Computed values

crystal; case; method; remark; result
AlBrI2 adsorbed on the Al-terminated Al3Ta(110) surface; -; rev-vdW-DF2; this method missed its lab check on binding energies; "harmonic free energy of adsorption at 10 Pa (200 °C) -1.22 eV; harmonic free energy of adsorption at 10 Pa (300 °C) -0.95 eV; harmonic free energy of adsorption at 10 Pa (400 °C) -0.68 eV"
H interstitial solute at the Sigma 5 (310) symmetric tilt grain boundary with tilt axis [001] in CsCl-type NiAl; A = 0.78 nm² per solute; RPBE; not checked against measurements; Rice-Wang change in the work of separation per solute atom (negative if embrittling) (solute at its most stable site on either fracture surface) -0.69 eV